crystal; case; theory; remark; energy of the molecule beside the bond before it reacts (relative to the free gas and the empty glass) [eV]
Si28B6P4O75 glass (a borophosphosilicate with Si, B and P in the atomic proportions 14:3:2); reaction Si-O + HBr → Si-Br + H-O of one molecule with one Si-O bond, for one 1.62 Å Si–O bond chosen for its low-energy transition state, attacked Si coordinated by 4 O, leaving O by 2 Si, Si–O–Si angle 137°; rev-vdW-DF2 on r2SCAN+rVV10 geometries; "not checked against measurements; the glass is a bond-switching model"; -0.38
amorphous AlN; reaction Al-N + CH3OH → Al-OCH3 + H-N of one molecule with one Al-N bond, at one 1.9 Å bond picked for a low transition state, with the attacked Al bonded to 4 N, and the leaving N to 5 Al at angles of 85°, 96°, 104° and 133° to the bond; r2SCAN+rVV10; "not checked against measurements; a learned potential made the glass; other bonds change too; the search is unsure in glasses with a metal"; 2.71
P-doped silica glass (PSG, atomic P/Si = 1/8, Si32P4O74 supercell); reaction P-O + H2S → P-SH + H-O of one molecule with one P-O bond, one 1.59 Å P–O bond picked for a low transition state and a low product, attacked P bonded to 4 O, leaving O bonded to 1 P and 1 Si at 136° to the bond; r2SCAN+rVV10; "not checked against measurements; the glass is a bond-switching model"; -0.33
non-crystalline TiSi2O6; reaction Si-O + NH3 → Si-NH2 + H-O of one molecule with one Si-O bond, for one representative 1.61 Å Si–O bond, attacked Si coordinated by 4 O, leaving O by 2 Si, Si–O–Si angle 134°; r2SCAN+rVV10; "not checked against measurements; a learned potential made the glass; other bonds change too; the search is unsure in glasses with a metal; counted from a lower form of the glass"; -1.00
silicon-rich amorphous SiN:H containing 13 at.% hydrogen (modeled as Si52N56H16); reaction Si-H + NH3 → Si-NH2 + H2 of one molecule with one Si-H bond, at one Si–H bond of length 1.48 Å chosen for a low saddle-point energy, with nearest neighbours 1 H and 3 N for the attacked atom and 1 Si for the leaving atom; PBE0-D3(BJ) on r2SCAN+rVV10 geometries; "not checked against measurements; the glass is a bond-switching model; other bonds change too"; -0.66
non-crystalline HfSiO4; reaction Si-O + CH3OH → Si-OCH3 + H-O of one molecule with one Si-O bond, for one representative 1.62 Å Si–O bond, attacked Si coordinated by 4 O, leaving O by 2 Si, Si–O–Si angle 133°; rev-vdW-DF2 on r2SCAN+rVV10 geometries; "not checked against measurements; a learned potential made the glass; the search is unsure in glasses with a metal"; 1.24
non-crystalline In2O3; reaction In-O + H2 → In-H + H-O of one molecule with one In-O bond, reaction at one typical 2.23 Å bond, where the attacked In has 6 O ligands and the departing O binds 4 In at 101°, 103° and 114° to that bond; rev-vdW-DF2 on r2SCAN+rVV10 geometries; "not checked against measurements; a learned potential made the glass; other bonds change too; the search is unsure in glasses with a metal"; 1.26
a-SiCN:H (21 at.% H, Si46N32C26H28); reaction Si-H + HCl → Si-Cl + H2 of one molecule with one Si-H bond, for one representative 1.5 Å bond, attacked Si with Si–H 1.50 Å and Si–C 1.82, 1.84 and 1.88 Å, leaving H bonded to 1 Si; r2SCAN on r2SCAN+rVV10 geometries; "not checked against measurements; the glass is a bond-switching model; other bonds change too; this glass's gap and easiest reactions may be those of defects"; 1.06
non-crystalline GeS2; reaction S-S + HCl → S-Cl + H-S of one molecule with one S-S bond, at one 2.06 Å bond picked for a low product, with the attacked S bonded to 1 S and 1 Ge, and the leaving S to 1 S and 1 Ge at an angle of 114° to the bond; r2SCAN+rVV10; "not checked against measurements; a learned potential made the glass"; -0.45
amorphous hydrogenated silicon carbide (a-SiC:H) containing 42 at.% hydrogen (Si40C44H60 model); reaction Si-C + HCl → Si-Cl + H-C of one molecule with one Si-C bond, one Si–C bond (1.9 Å, chosen for a low saddle-point energy), Si under attack 4-fold coordinated by C, leaving C 4-fold by Si at 84°, 104° and 136° to the bond; r2SCAN+rVV10; "not checked against measurements; the glass is a bond-switching model"; -0.20
compacted amorphous SiO2; reaction Si-O + HCl → Si-Cl + H-O of one molecule with one Si-O bond, for one 1.64 Å Si–O bond chosen for its low-energy transition state, attacked Si coordinated by 4 O, leaving O by 2 Si, Si–O–Si angle 133°; rev-vdW-DF2 on r2SCAN+rVV10 geometries; "not checked against measurements; the glass is a bond-switching model"; 0.14
organosilicate glass (SiCOH) with one methyl group to three Si (modelled as Si30C10O55H30); reaction Si-O + HBr → Si-Br + H-O of one molecule with one Si-O bond, at one 1.63 Å bond picked as typical, with the attacked Si bonded to 3 O and 1 C, and the leaving O to 2 Si at an angle of 144° to the bond; rev-vdW-DF2 on r2SCAN+rVV10 geometries; "not checked against measurements; the glass is a bond-switching model"; 0.06
SiOCN (amorphous, 11 at% H, model formula Si40O40N18C10H14); reaction Si-O + H2S → Si-SH + H-O of one molecule with one Si-O bond, for cleavage of one typical 1.66 Å bond between the Si under attack (bound to 2 O, 1 N, 1 C) and the departing O (bound to 2 Si, bond angle 120°); PBE0-D3(BJ) on r2SCAN+rVV10 geometries; "not checked against measurements; the glass is a bond-switching model"; -0.05
amorphous SiO2 (OH/Si = 1/6, modeled as Si36O75H6); reaction Si-O + CH3OH → Si-OCH3 + H-O of one molecule with one Si-O bond, for one representative 1.61 Å Si–O bond, attacked Si coordinated by 4 O, leaving O by 2 Si, Si–O–Si angle 156°; r2SCAN+rVV10; "not checked against measurements; the glass is a bond-switching model"; -0.53
non-crystalline Hf2Si2O5N2; reaction Si-O + H2 → Si-H + H-O of one molecule with one Si-O bond, reacting bond Si–O, d = 1.61 Å, one site picked for a low TS, attacked Si: 3 O, 1 N neighbours, leaving O: 1 Si, 1 Hf neighbours at 97° to the bond; r2SCAN+rVV10; "not checked against measurements; a learned potential made the glass; other bonds change too; the search is unsure in glasses with a metal"; 0.47
Si22C22O33H66 supercell representing low-k OSG (SiCOH) with one terminal methyl per Si; reaction Si-O + CH3OH → Si-OCH3 + H-O of one molecule with one Si-O bond, single typical site: bond length 1.62 Å, Si under attack with 3 O and 1 C neighbors, departing O with 2 Si neighbors and a bond angle of 132°; rev-vdW-DF2 on r2SCAN+rVV10 geometries; "not checked against measurements; the glass is a bond-switching model"; -0.51
amorphous SiOₓ with x = 1.75 (modelled as Si40O70); reaction Si-Si + HBr → Si-Br + H-Si of one molecule with one Si-Si bond, at one 2.35 Å bond picked as typical, with the attacked Si bonded to 3 O and 1 Si, and the leaving Si to 3 O and 1 Si at angles of 106°, 109° and 117° to the bond; PBE0-D3(BJ) on r2SCAN+rVV10 geometries; "not checked against measurements; the glass is a bond-switching model"; -0.17
SiOₓ glass (x = 1.5, simulated as Si44O66); reaction Si-Si + HCl → Si-Cl + H-Si of one molecule with one Si-Si bond, for a typical Si–Si bond of 2.31 Å, with 1 O and 3 Si neighbors on the attacked atom and 3 O and 1 Si on the leaving atom, whose other bonds make angles of 105°, 111° and 116° with this bond; r2SCAN+rVV10; "not checked against measurements; the glass is a bond-switching model"; -0.34
non-crystalline ZrSiO4; reaction Si-O + NH3 → Si-NH2 + H-O of one molecule with one Si-O bond, for one representative 1.64 Å Si–O bond, attacked Si coordinated by 4 O, leaving O by 2 Si, Si–O–Si angle 120°; PBE0-D3(BJ) on r2SCAN+rVV10 geometries; "not checked against measurements; a learned potential made the glass; other bonds change too; the search is unsure in glasses with a metal"; -0.63
non-crystalline Al3O3N; reaction Al-N + H2 → Al-H + H-N of one molecule with one Al-N bond, one 1.92 Å bond chosen for a low-energy saddle point, first shell 1 O + 3 N around the attacked Al and 4 Al around the leaving N, whose remaining bonds make angles of 101°, 106° and 133° with that bond; r2SCAN on r2SCAN+rVV10 geometries; "not checked against measurements; a learned potential made the glass; the search is unsure in glasses with a metal"; 0.79
non-crystalline WO3; reaction W-O + H2 → W-H + H-O of one molecule with one W-O bond, at one 1.7 Å bond picked for a low product, with the attacked W bonded to 4 O, and the leaving O to 1 W; rev-vdW-DF2 on r2SCAN+rVV10 geometries; "not checked against measurements; a learned potential made the glass; its cells are open ones, with large voids; the search is unsure in glasses with a metal"; -0.05
non-crystalline GeO2; reaction Ge-O + HCl → Ge-Cl + H-O of one molecule with one Ge-O bond, for one 1.75 Å Ge–O bond chosen for its low-energy transition state, attacked Ge coordinated by 4 O, leaving O by 2 Ge, Ge–O–Ge angle 119°; rev-vdW-DF2 on r2SCAN+rVV10 geometries; "not checked against measurements; a learned potential made the glass"; -0.43
non-crystalline InGaZnO4; reaction Ga-O + H2O → Ga-OH + H-O of one molecule with one Ga-O bond, at one 1.91 Å bond between the attacked Ga (bonded to 5 O) and the leaving O (bonded to 2 Ga and 1 In, at 104° and 105° to the bond), selected for its low transition state; PBE0-D3(BJ) on r2SCAN+rVV10 geometries; "not checked against measurements; a learned potential made the glass; other bonds change too; the search is unsure in glasses with a metal"; -1.08
amorphous As2Se3; reaction Se-Se + HF → Se-F + H-Se of one molecule with one Se-Se bond, at one 2.33 Å bond picked as typical, with the attacked Se bonded to 1 Se and 1 As, and the leaving Se to 1 Se and 1 As at an angle of 103° to the bond; r2SCAN on r2SCAN+rVV10 geometries; "not checked against measurements; a learned potential made the glass"; -0.37